DFT results

When Ag6 Lu1 Y1 in R-3m is calculated with GGA-PBEsol, the volume is 19.1 Å3/atom.
We ran PBE+D3 on GaAl2Sb2As in Imm2 (+0.5% biaxial strain in the (001) plane) and found that its theoretical minimum direct band gap is 0.529 eV.
We ran GGA-PBEsol on Ag1 N4 Sc2 Ti1 in P-6m2 (-1.5% equibiaxial strain in (0001), other strain components zero) and found that its average nearest-neighbor distance is 2.024 Å, its smallest first-neighbour distance of silver is 2.034 Å and its distance from Ag to its farthest first-shell neighbor is 2.034 Å.
When Cu1 Fe1 Ni1 Pd1 in Pmm2 is calculated with GGA-PBEsol, the magnetization M is 1.03 μ_B/atom.
When a 2D sheet of Bi2 Se1 Te2 is calculated with r²SCAN, the conduction band minimum below the vacuum level is 4.55 eV.
When Cu1 Zr1 in Pm-3m (-0.8% strain applied along the [110] axis) is calculated with GGA-PBEsol, the calculated density is 7.690 g/cc, the average nearest-neighbor distance is 2.785 Å, the smallest first-neighbour distance of zirconium is 2.785 Å and the distance from Zr to its farthest first-shell neighbor is 2.794 Å. As measured, unstrained Cu1 Zr1 (amorphous, metallic glass) has a density of 7.33 g/cm³.
When NiFe in Pmmn (-1% biaxial strain in the (001) plane) is calculated with LDA, the density of states within about 0.2 eV of the Fermi energy is 0.957 states/eV per atom, the Fermi-surface average of v_F is 2.657 10⁵ m/s, the spin polarisation in the vicinity of the Fermi level is -34.08 % and the largest local spin magnetic moment μ_spin is 2.456 μB. Measurements on unstrained Fe0.5Ni0.5 (alloy, Fm-3m) find an ordered moment of 2.6 μB (for Fe, neutron diffraction and magnetometry).
When Ca1 Cu2 O4 Sr1 in P4/mmm is calculated with GGA-PBE, the density of states within about 0.2 eV of the Fermi energy is 0.186 states/eV per atom.